DFT results

| Compound | System | Method | Remark | Electron affinity (EA) [eV] |
|---|---|---|---|---|
| ordered Cd0.5Zn0.5Br2 | 2D slab | GGA-PBE | - | 3.86 |
| SnSb2S2Te2 | sheet | HSE06@PBE | doubtful | 4.08 |
| ordered AlSe0.5S0.5 | 2D slab, biaxial in-plane strain ε = +1% | r²SCAN | - | 3.86 |
| TiCl3 | sheet | r2SCAN+rVV10 | - | 5.10 |
| Bi3SbSe6 | 2D slab | LAK | doubtful | 4.66 |
| GeTe | sheet, +3% biaxial strain in its plane | HSE06@PBE | - | 3.31 |
| Sn2PtS5Se | 2D slab | GGA-PBE | doubtful | 4.72 |
| W2S3Se | sheet, +4% uniaxial strain along a shortest lattice vector | HSE06 | doubtful | 3.75 |